Simulation summary

Compound & Case & Functional & Remark & Result \\
\hline
gas-phase dissociation HfEt(NMe2) → HfEt + NMe2 & - & B2GP-PLYP-D3(BJ)//ωB97X-D3(BJ) & not checked against measurements; the spin-orbit correction may lower a closed shell slightly too much & bond dissociation energy (BDE) at 0 K 4.12 eV \\
isolated N adatom on Cu(111) & - & RPBE & the same calculation in r2SCAN+rVV10 missed its lab check on barriers & activation energy for adatom hopping along the easiest direction 0.280 eV \\
Si(111) with a full layer of H, one on each top Si atom & etch step (*Si)SiF3 + HCl(g) → *SiH + SiClF3(g) (HCl breaking the last Si-Si back bond; once the site has reacted with 2 HF), 1.15 nm² supercell & ωB97M-V//r2SCAN+rVV10 with a CCSD(T) cluster correction & r2SCAN+rVV10 missed its lab check on barriers; a higher saddle may lie on the way; other bonds change too & activation energy from the adsorbed state 2.04 eV; saddle-point energy relative to the separated reactants 1.85 eV; E$_{TS}$ − E$_{products}$(ads) 2.51 eV \\
I atom transfer from adsorbed SiCl$_{3}$I to the Si-terminated C54-TiSi$_{2}$(111) surface, leaving SiCl$_{3}$* & - & rev-vdW-DF2 & - & d(Si–I) at the transition state for the bond being cleaved 2.69 angstrom; absolute value of the transition-state imaginary frequency, frozen slab 70 cm-1; net adsorbate charge at the transition state from Bader analysis -0.28 e; zero-point energy contribution to the forward activation barrier -0.02 eV \\